Formula  Symmetry  Case  Method  Computed band gap [eV]
orthorhombic palladium(II) iodate (Pd(IO₃)₂)  Pbca  on the r2SCAN+rVV10 structure  HSE06 with spin-orbit coupling  2.82